| Crystal | System | Theory | Remark | ⁶⁹Ga isotropic hyperfine coupling [MHz] | Dipolar hyperfine coupling T(⁶⁹Ga) (A∥ = A$_{iso}$ + 2T) [MHz] |
|---|---|---|---|---|---|
| wurtzite GaN | substitutional Ge on the Ga site next to substitutional Fe on the Ga site (GeGa–FeGa), charge 0, spin 2, about C1 symmetry, nucleus: Ga with 4 N at 1.92 to 1.96 Å, 3.15 Å from the atom with the most spin, the higher in isotropic coupling's size of 2 such | DD-PBE0 on HSE06 geometries | the isotropic part lacks core polarization | 11.1 | 0.81 |